Computed values

1. Mg1 Pb4 S5 (R-3m, rhombohedral): r2SCAN hole mass (harmonic mean over directions) 0.194 m_e
2. At2 Cd1 (P4_2/nmc, tetragonal): LDA hole mass (harmonic mean over directions) 0.321 m_e, shear modulus (Hill average) 6.37 GPa, Young's modulus (Hill average) 16.99 GPa, elastic constant C11 34.05 GPa, elastic constant C12 7.18 GPa
3. Ca1 O2 Sn1 (Pmmn, orthorhombic): BEEF-vdW hole mass (harmonic mean over directions) 1.042 m_e
4. Ba1 La2 O6 Zr1 (R3, rhombohedral): r2SCAN hole mass (harmonic mean over directions) 1.635 m_e, shear modulus (Hill average) 38.43 GPa, Young's modulus (Hill average) 102.8 GPa, elastic constant C11 205.8 GPa, elastic constant C12 120.1 GPa
5. Ag2 C3 Cu1 N3 S1 Se2 (Cm, monoclinic): r2SCAN+D4 hole mass (harmonic mean over directions) 0.670 m_e
6. Bi1 O6 Sb3 (Pc, monoclinic): PBEsol hole mass (harmonic mean over directions) 0.862 m_e, shear modulus (Hill average) 24.90 GPa, Young's modulus (Hill average) 58.03 GPa, highest zone-centre vibration of the computed cell 638.6 cm⁻¹, energy of mixing from Bi2O3 and Sb2O3 in the Pccn structure -4.894 meV/atom, Poisson's ratio (Hill average) 0.165
7. Hf1 N1 O2 Sc1 (I2_12_12_1, orthorhombic): PBEsol hole mass (harmonic mean over directions) 0.951 m_e, shear modulus (Hill average) 95.87 GPa, Young's modulus (Hill average) 248.8 GPa, Poisson's ratio (Hill average) 0.298, longitudinal speed of sound in a polycrystal 6.692 km/s
8. cesium nitrite (CsNO2) (C2, monoclinic): HSE06 (remark: doubtful) hole mass (harmonic mean over directions) 4.761 m_e
9. Al5 As7 In2 (I-4m2, tetragonal): r2SCAN hole mass (harmonic mean over directions) 0.238 m_e
10. Mg1 O3 Pd1 (R-3, rhombohedral): HSE06 (remark: doubtful) hole mass (harmonic mean over directions) 3.000 m_e
11. Al2 As1 In1 P2 (I-4m2, tetragonal): PBEsol hole mass (harmonic mean over directions) 0.243 m_e, shear modulus (Hill average) 38.86 GPa, Young's modulus (Hill average) 99.45 GPa, elastic constant C11 135.7 GPa, elastic constant C12 33.11 GPa
12. HgPbS2 (P-4m2): GLLB-SC (remark: doubtful) hole mass (harmonic mean over directions) 0.976 m_e
13. As1 In1 S4 (I-4, tetragonal): PBEsol (remark: doubtful) hole mass (harmonic mean over directions) 0.892 m_e
14. ordered AlP0.25As0.75 (Pm, monoclinic): PBEsol+D3 hole mass (harmonic mean over directions) 0.324 m_e
15. Al2 Ba2 Se5 (P-3m1, trigonal): LDA (remark: doubtful) hole mass (harmonic mean over directions) 0.708 m_e
16. Ca4Ga6O13 (I-43m): PBEsol (remark: doubtful) hole mass (harmonic mean over directions) 6.429 m_e